Computed values

When α-GaAsO₄ [P3₁21, no. 152] (biaxial ε∥ = -1%, (0001) plane) is calculated with DFT (PBE) (remark: doubtful), the mh* (harmonic average over directions) is 3.617 mₑ.
We ran TASK on ReO3-type WO₃ and found that its computed direct band gap is 2.285 eV. As measured, WO3 (P21/c) has a smallest direct gap of 3.5 eV (direct optical gap, photoelectrochemical).